Computed values

| formula | symmetry | system | functional | remark | result |
|---|---|---|---|---|---|
| ordered GaSb0.25As0.5P0.25 | P-42m, tetragonal | +2% isotropic strain within the (001) plane | GFN1-xTB (tight binding) | - | energy relative to the unstrained cell 4.811 meV/atom; mean in-plane stress, positive in tension 1.509 GPa |
| cubic SrF2 | - | +2.4% isotropic strain within the (110) plane | AM05 | - | energy relative to the unstrained cell 6.475 meV/atom; mean in-plane stress, positive in tension 2.610 GPa |
| ordered Sn0.5Si0.5O2 | Cmmm, orthorhombic | (001) biaxial strain, ε∥ = -3%, ε⊥ = 0 | PBE+D3(BJ) | - | energy relative to the unstrained cell 30.38 meV/atom; mean in-plane stress, positive in tension -17.24 GPa |
| Ga3PAsSb | Imm2, orthorhombic | [001] axis strained uniaxially by +2.4% | GGA-PBEsol | - | energy relative to the unstrained cell 3.108 meV/atom; uniaxial stress, positive in tension 1.870 GPa |
| Zr3Si3N8 | R3 | +2.4% biaxial strain in the (0001) plane | PET-OMat-S (machine-learned potential) | - | energy relative to the unstrained cell 10.67 meV/atom; mean in-plane stress, positive in tension 5.818 GPa |
| δ-GaSe | P63mc, hexagonal | +1.2% isotropic strain within the (0001) plane | r2SCAN+D3(BJ)-ATM | - | energy relative to the unstrained cell 2.697 meV/atom; mean in-plane stress, positive in tension 1.422 GPa |
| W3Mo3Co7 | R3m, rhombohedral | +3% strain along [0001], no Poisson relaxation | PET-OMat-S (machine-learned potential) | - | energy relative to the unstrained cell 14.79 meV/atom; uniaxial stress, positive in tension 11.90 GPa |
| Hf4CN3 | Cmmm | +3% biaxial strain in the (100) plane | r²SCAN | doubtful | energy relative to the unstrained cell 35.74 meV/atom |
| 2H-WSe2 | - | +0.8% isotropic strain within the (0001) plane | LDA | - | energy relative to the unstrained cell 1.707 meV/atom; mean in-plane stress, positive in tension 1.924 GPa |
| ordered In0.5Al0.5N | P3m1, trigonal | (0001) biaxial strain, ε∥ = +2%, ε⊥ = 0 | PET-OMat-S (machine-learned potential) | - | energy relative to the unstrained cell 11.01 meV/atom; mean in-plane stress, positive in tension 6.404 GPa |
| zinc-blende CdTe | F-43m | -2.4% uniaxial strain along [111] | bond-order (force field) | - | energy relative to the unstrained cell 3.092 meV/atom; uniaxial stress, positive in tension -1.196 GPa |
| AlBNP | P-6m2, hexagonal | (0001) biaxial strain, ε∥ = -2.4%, ε⊥ = 0 | PET-OMat-S+D3(BJ) (machine-learned potential) | - | energy relative to the unstrained cell 33.40 meV/atom; mean in-plane stress, positive in tension -16.52 GPa |
| BeZnSeTe | P3m1, trigonal | +1.5% isotropic strain within the (0001) plane | optB88-vdW | - | energy relative to the unstrained cell 1.718 meV/atom; mean in-plane stress, positive in tension 1.055 GPa |
| In2TeS | Fmmm | +0.5% biaxial strain in the (001) plane | MACE-MPA-0 (machine-learned potential) | - | energy relative to the unstrained cell 0.248 meV/atom; mean in-plane stress, positive in tension 0.254 GPa |
| Nb2W2Mo | I4/mmm | +4.5% biaxial strain in the (001) plane, other dimensions held | PET-OMat-S (machine-learned potential) | - | energy relative to the unstrained cell 104.4 meV/atom; mean in-plane stress, positive in tension 20.18 GPa |
| ordered Ge1.5Si1.5N4 | Cc, monoclinic | -1% isotropic strain within the (100) plane | GGA-PBE | - | energy relative to the unstrained cell 2.737 meV/atom; mean in-plane stress, positive in tension -3.777 GPa |
| WTiCN | P-3m1 | +0.75% biaxial strain in the (0001) plane | WC | doubtful: it includes the strain energy of another functional's geometry | energy relative to the unstrained cell 0.096 meV/atom |
| SnGe3Si8 | P3m1, trigonal | -2.4% isotropic strain within the (0001) plane | GGA-PBEsol | - | energy relative to the unstrained cell 15.62 meV/atom; mean in-plane stress, positive in tension -4.957 GPa |
| ordered SnSe0.5Te0.5 | P4/mmm, tetragonal | +1.5% isotropic strain within the (100) plane | r2SCAN+rVV10 | - | energy relative to the unstrained cell 3.912 meV/atom; mean in-plane stress, positive in tension 1.429 GPa |
| ordered W0.5Mo0.5O2 | Cmmm, orthorhombic | [010] axis strained uniaxially by -0.75% | RPBE | doubtful: it includes the strain energy of another functional's geometry | energy relative to the unstrained cell 3.431 meV/atom |
| wurtzite GaN | P63mc | +1% uniaxial strain along [1-100] | GGA-PBEsol | - | energy relative to the unstrained cell 0.984 meV/atom; uniaxial stress, positive in tension 2.890 GPa |
| SnMgGe2N4 | Cm, monoclinic | -2.4% isotropic strain within the (001) plane | PET-MAD-S 1.6+D3(BJ) (machine-learned potential) | - | energy relative to the unstrained cell 10.47 meV/atom; mean in-plane stress, positive in tension -5.692 GPa |
| CoPd3Ni2 | Amm2, orthorhombic | +3% isotropic strain within the (001) plane | EAM (force field) | - | energy relative to the unstrained cell 15.47 meV/atom; mean in-plane stress, positive in tension 6.082 GPa |
| KGaSe2 | I-42d, tetragonal | (001) biaxial strain, ε∥ = +2.4%, ε⊥ = 0 | PET-MAD-S 1.6 (machine-learned potential) | - | energy relative to the unstrained cell 8.564 meV/atom; mean in-plane stress, positive in tension 1.860 GPa |